Calculated properties

Task: estimate the DD-r2SCANH result for NH3BH3 (space group Cmc21).
Answer: bandgap difference (lowest direct − fundamental, DD-r2SCANH) 0.27 eV

Q: What does DD-r2SCANH with spin-orbit coupling give for CsYZnTe3 (space group Cmcm)?
A: The bandgap difference (lowest direct − fundamental, DD-r2SCANH) is 0.03 eV.

Task: estimate the DD-r2SCANH result for Li2C2H2N10·3H2O (space group P-1).
Answer: bandgap difference (lowest direct − fundamental, DD-r2SCANH) 0.06 eV

Q: What does DD-r2SCANH with spin-orbit coupling give for chalcopyrite BeSiAs2 (space group I-42d)?
A: The bandgap difference (lowest direct − fundamental, DD-r2SCANH) is 0.02 eV.

Task: estimate the DD-r2SCANH result for Ca2P6O17 (space group P21).
Answer: bandgap difference (lowest direct − fundamental, DD-r2SCANH) 0.03 eV

Task: estimate the DD-r2SCANH with spin-orbit coupling result for GaAlP2 (space group R3m).
Answer: bandgap difference (lowest direct − fundamental, DD-r2SCANH) 0.52 eV

Q: What does DD-r2SCANH with spin-orbit coupling give for InGaN2 (space group Pna21)?
A: The bandgap difference (lowest direct − fundamental, DD-r2SCANH) is 0.00 eV.

Task: estimate the DD-r2SCANH with spin-orbit coupling result for CsSb3O8 (space group C2/c).
Answer: bandgap difference (lowest direct − fundamental, DD-r2SCANH) 0.00 eV